Computed values

When AgAuF8 in C2/m is calculated with PBE, the volume is 16 Å³ per atom.

We ran r2SCAN+rVV10 on barium metasilicate in Pnma and found that its volume is 16 Å³ per atom.

We ran HSE06 on VNiO₃ in R3̄ and found that its calculated band gap is 2.6 eV.

We ran r²SCAN on Sr₄SiI₄ in C2/m and found that its calculated least direct gap is 0.65 eV.